Calculated properties

| crystal | space group | theory | shear modulus G [GPa] | Young's modulus E [GPa] |
|---|---|---|---|---|
| Sc5Mg4 | I4/mmm | DFT (PBEsol) | 26 | 65 |